1. rhombohedral Y6TeO12 (R-3, no. 148), substitutional N on the O site (N_{O}), crystallographic site 18f, atomic coordinates (0.04, 0.18, 0.89): r2SCAN with HSE06 band edges unpaired electron number in the q = +1 state 2, unpaired electron number in the q = 0 state 1, unpaired electron number in the q = -1 state 0.00
2. tetragonal NaZnP (sodium zinc phosphide) (P4/nmm, no. 129), Zn-on-P antisite (Zn_{P}), Δμ at the growth limit of lowest defect ΔHf: r2SCAN with HSE06 band edges formation energy E_f of the defect with charge +3 for a Fermi level at the top of the valence band 1.67 eV, formation energy E_f of the defect with charge +2 for a Fermi level at the top of the valence band 1.49 eV, formation energy E_f of the defect with charge +1 for a Fermi level at the top of the valence band 1.54 eV, formation energy E_f of the defect with charge 0 for a Fermi level at the top of the valence band 2.09 eV, formation energy E_f of the defect with charge -1 for a Fermi level at the top of the valence band 3.11 eV, formation energy E_f of the defect with charge -2 for a Fermi level at the top of the valence band 4.37 eV